Q: What does DFT (PBEsol) give for intermetallic In2AuBi3 (space group Cm)?
A: The Au-site bond length averaged over the 5 nearest neighbours is 2.933 Å.